DFT results

An O atom (neighbours Ga at 1.80 Å (which has 4 O), Ga at 1.93 Å (5 O), Ga at 1.93 Å (4 O); 3.21 Å from the defect) at interstitial H (charge -1; as H on metal; nearest metals Ga at 1.5 Å, Ga at 2.3 Å, Ga at 2.9 Å, Ga at 3.3 Å and In at 3.4 Å) in amorphous InGaO_x (In/Ga = 1/5) was studied in r2SCAN (remark: such values missed their lab check; a learned potential made the glass; usually not the lowest form at this charge), where its ¹⁷O NMR quadrupolar coupling parameter C_Q equals 5.37 MHz and its quadrupole asymmetry parameter η equals 0.81.
An O atom (bonded to 1 In and 2 Zn; 3.67 Å from the defect) at an O vacancy with one H 2.2 Å away (charge -1; as H on metal; the missing O was bonded to 2 In and 1 Zn; the metals nearest to the vacant site are Zn at 1.7 Å, In at 1.7 Å, In at 1.9 Å, Zn at 3.1 Å and Zn at 3.5 Å) in amorphous In-Zn oxide (In:Zn = 1:1) was studied in r2SCAN (remark: such values missed their lab check; a learned potential made the glass; it may ionize in a larger cell; metals trap two of the electrons, and in HSE06 such forms are almost never as stable as charge +1), where its ¹⁷O NMR quadrupolar coupling parameter C_Q equals 3.92 MHz and its quadrupole asymmetry parameter η equals 0.69.